Simulation summary

Task: estimate the linear response in r²SCAN result for monoclinic C5 N1 Nb4 Ta2 (C2/m, no. 12).
Answer: electron-phonon coupling λ 0.89